Calculated properties

crystal & case & method & remark & d(Ru–O) of the new bond in the product [angstrom] \\
\hline
amorphous TiO2 with 4.1×10¹⁴ OH/cm² & reaction Ru(cymene)(chd) → Ru(cymene)* + chd (Ru(cymene)(chd) = (1,3-cyclohexadiene)(p-cymene)ruthenium), 1.46 nm² surface unit cell & r2SCAN+rVV10 & one patch of a glass that a learned potential made & 2.09 \\